{"formula": "O4PbZr", "sg": "P2/c, No. 13", "case": "temperature: 300", "xc": "HSE06", "lattice thermal cond. κ_latt ∥ c (T = 300 K, HSE06, Boltzmann eq.) [W m-1 K-1]": 11.34}
{"formula": "B4NbNi11O20", "sg": "C2/c, No. 15", "xc": "r2SCAN+U", "r2SCAN+U BTE phonon MFP at 50% thermal conductivity accumulation at 300 K [nm]": 65.6, "r2SCAN+U BTE 4ph share of heat-carrying phonon scattering at T = 300 K [%]": 3.4}
{"formula": "ZrFe3Si2", "sg": "P6/mmm", "case": "(21-30) surface", "xc": "r2SCAN", "γ_surf [J/m^2]": 2.47}
{"formula": "CdLu2O4", "sg": "Pnma, No. 62", "case": "temperature: 300", "xc": "Boltzmann equation in r2SCAN", "directionally averaged lattice thermal conductivity κL at 300 K from the r2SCAN phonon BTE [W m-1 K-1]": 1.61, "lattice thermal conductivity along the least conductive direction at 300 K (BTE, r2SCAN) [W m-1 K-1]": 0.92, "ratio of κL in the most conductive direction to that in the least conductive at 300 K (Boltzmann transport, r²SCAN)": 2.94, "mean relative phonon linewidth at 300 K (r2SCAN) [%]": 6.5, "r2SCAN coherence fraction κC/(κP + κC) at 300 K [%]": 36.19}
{"formula": "AuAsS", "sg": "Pca21", "xc": "r2SCAN+rVV10", "theoretical density [g/cm³]": 7.70, "decomposition energy ΔEd (compound minus competing phases) [meV per atom]": 5, "cohesive energy Ec [eV per atom]": 3.42}
{"formula": "AgMg2Sc2", "sg": "I4/mmm, No. 139", "xc": "anisotropic Eliashberg theory in r2SCAN", "anisotropic Migdal–Eliashberg critical temperature Tc (r²SCAN, SOC-corrected where applicable) [K]": 0.1}
{"formula": "B2Ba3O12Ti3", "sg": "P-62m, No. 189", "xc": "HSE06", "computed minimum direct band gap [eV]": 4.15}
{"formula": "KTa2Te4", "sg": "C2/m, No. 12", "xc": "r2SCAN+rVV10", "shear modulus μ [GPa]": 20, "Young's modulus of elasticity [GPa]": 51}